We ran rVV10 on a (100) film of Pb2SnS3 (about 8 Å thick ({110} on the underlying cubic axes)) and found that its length of lattice vector a is 4.150 Å, its lattice constant b is 17.56 Å, its mean NN distance is 2.764 Å and its vertical distance between the top and bottom atoms is 6.469 Å.